DFT results

According to DFT-r2SCAN, SrMn5P3 (Cmcm, #63) has an average Bader volume of Sr of 18.3 Å³, an average Bader volume of Mn of 12.5 Å³ and an average Bader volume of P of 21.2 Å³.